Calculated properties

Calculations on pyridine adsorbed on the clean Nb(110) surface (intact molecule, surface coverage 0.81 nm^-2) with r2SCAN+rVV10 yield a q_ads (Bader, net) of -1.83 e and a work function change upon adsorption of -0.66 eV. Calculations on a C atom (in C4H10AlO4; bonded to 2 O and 2 C) of the adsorbed product of the step O-AlMe(OiPr)* + O3 → O-AlMe(OCMe2-OOOH)* (earlier: AlMe2(OiPr) monomer binds at O-H and loses Me as CH4) on hydroxylated α-Al₂O₃(0001) surface with 15.3 bridging OH groups per nm² (adsorbed at an areal density of 0.73/nm²) with HSE06 ΔSCF on r2SCAN+rVV10 geometries (remark: not checked against measurements; the product may have lower forms) yield a ΔBE(C 1s) vs. C bonded to H, O and 2 C in AlMe2(OiPr)(g) of 0.09 eV. Calculations on one bromine atom on free-standing monolayer hexagonal BN with a four-atom pore made by removing one N and its three neighbours with rev-vdW-DF2 on r2SCAN+rVV10 geometries (remark: barely checked against measurements) yield an atomic binding energy at the strongest binding site (free-atom reference, exothermic positive) of 2.23 eV. With HSE06, we obtain for a pair made of an Al atom occupying an In lattice site and an Al atom occupying an In lattice site in bixbyite In₂O₃ (Ia3̄) (charge +1, spin 1/2, on the In site with 6 O at a mean 2.18 Å and the In site with 6 O at a mean 2.19 Å, about C1 symmetry, nucleus: Al with 6 O at 1.88 to 2.13 Å, part of the defect, 1.88 Å from the atom with the most spin) (remark: the isotropic part lacks core polarization) an isotropic component of the aluminum-27 hyperfine interaction of -27.0 MHz and an axial part b of the aluminum-27 hyperfine interaction (A∥ = A_iso + 2b) of 1.03 MHz. Calculations on the conversion of adsorbed CH₂CHCHCH and adsorbed oxygen into adsorbed CH₂CHCCH and adsorbed OH on Ir(100) with rev-vdW-DF2 (remark: this method missed its lab check) yield an activation energy Ea (reference: reactants adsorbed separately) of 1.31 eV. Calculations on the reaction N-AlMe(OiPr)* + N2H4 → N-Al(OiPr)(NHNH2)* + CH4 (co-reactant's ligand exchange; following N-H* + AlMe2(OiPr) → N-AlMe(OiPr)* + CH4; the grafted Al is bonded to one N and one NH2 of the surface) on AlN (101̄0) surface, NH₂:Al = 1:1 and H:N = 1:1 in the top layer, NH₂ on Al and H on N (periodic surface cell, 0.93 nm²) with HSE06-D3(BJ)//r2SCAN+rVV10 (remark: not checked against measurements) yield an E_ads before reaction (negative = bound) of -0.57 eV, a reaction energy from separated reactants to separated products of -0.44 eV, an energy of the separated products relative to the separated reactants, at the best site found of -1.08 eV, a reaction energy from separated reactants to adsorbed products, before desorption of -0.68 eV and a ΔE_des of the gaseous product of 0.25 eV. Calculations on the etch step (*N)2SiF2 + HCl(g) + H2O(g) → (*N)SiClF2 + *NH + H2O(g) (HCl breaking the Si-N back bond, with H2O as the proton's relay; once the site has reacted with 1 HF; the site also has a dative bond to *NH2) on β-Si₃N₄(0001) (NH₂: 6.0 nm⁻², NH: 6.0 nm⁻²) (supercell cross-section 1.50 nm²) with HSE06-D3(BJ)//r2SCAN+rVV10 (remark: not checked against measurements) yield a reaction energy from separated reactants to separated products of 0.00 eV. Calculations on SiH₃SiH₂SiH₂ adsorbed on silicon-terminated TaSi₂(101̄2) after deposition of 11.8 at./nm² of silicon (cell cross-section 1.53 nm^2) with rev-vdW-DF2 yield a total net Bader charge summed over the adsorbate atoms of 0.12 e, an adsorption-induced work function change of -0.24 eV and a highest-frequency harmonic mode of the adsorbate of 2153 cm⁻¹. Calculations on CH₃CN adsorbed on silicon-terminated CoSi₂(111) after deposition of 16.1 at./nm² of silicon (cell cross-section 1.12 nm^2) with rev-vdW-DF2 yield a shortest C–Si bond length between adsorbate and surface of 2.04 Å, a shortest N–Si bond length between adsorbate and surface of 1.78 Å, a C–H bond distance in the adsorbate of 1.10 Å, a d(C–C) in the adsorbate of 1.50 Å and a C–N bond distance in the adsorbate of 1.27 Å. With DD-r2SCAN, we obtain for a pair made of an O atom occupying a C lattice site and a C vacancy in 4H-SiC (C(h) and C(k) sites, total magnetization 1 μ_B (q = +1) and 0 μ_B (q = 0)) a trap level Et − Ev (1+/0) of 1.85 eV and a donor ionization energy (1+/0) of 1.65 eV. With r2SCAN+rVV10, we obtain for lone Na adatom on a suspended 1H-MoS₂ sheet, one layer thick, strained 4% in biaxial tension, with two nearest S vacancies on opposite surfaces (at the relaxed adatom position) (remark: this method missed its lab check) a perpendicular distance from the mid-plane of the sheet of 2.82 Å. Calculations on a pair made of a La atom occupying a Hf lattice site and an O vacancy in HfZrO₄ (Pc) (polar orthorhombic phase, Hf and Zr in alternate (001) planes, charge -2, spin 1/2, on the O site with 2 Hf and 1 Zr at a mean 2.11 Å, about C1 symmetry, nucleus: Zr with 7 O at 2.00 to 2.29 Å, with the most spin) with r2SCAN on HSE06 geometries (remark: not checked against measurements) yield a CQ(⁹¹Zr) of -29.7 MHz. With r2SCAN+rVV10, we obtain for a NH-decorated O vacancy near the interface of amorphous HfO₂ on a WSe₂ monolayer (depth in a-HfO₂ = 2.0 Å, relative to interface 1) (remark: one site in one model; shallow levels aren't counted) an energetically favored charge state across the whole bandgap of monolayer (ML) WSe₂ of 0.00 e. With LDA, we obtain for a rutile cell of 16 TiO₂ formula units with 1 Ti replaced with Dy and 1 H inserted interstitially (energetically most favorable arrangement found, no external stress, P1 space group, axes of the rutile parent cell with a ≤ b, single-domain fixed-cell response at 0 K) (remark: the same calculation in r2SCAN+rVV10 missed its lab check; the rutile cell can't hold a distortion that may lower it; the cell is polar, so this may be a frozen ferroelectric's response; undoped rutile TiO2 comes out much too soft) a min. principal dielectric constant (static) of 122, a second-largest eigenvalue of the total (electronic + ionic) dielectric tensor of 152 and a largest principal static dielectric constant of 238. Calculations on an atomic F adlayer on the Si-terminated NiSi₂(111) surface (F coverage of 5.9 atoms/nm²) with rev-vdW-DF2 (remark: this method missed its lab check on pure metals) yield a mean adsorption energy per F atom, F taken from gaseous HF minus ½ H₂, negative if exothermic of -1.35 eV. With rev-vdW-DF2//r2SCAN+rVV10, we obtain for the reaction Hf(OH)* + F* + H2O(g) → Hf(OH)2* + HF(g) at a top Hf atom (originally bonded to 6 F) on HfF₄(100) facet (1.52 nm^2 surface supercell) (remark: not checked against measurements) a reaction energy ΔE for taking up the ligand of 0.27 eV.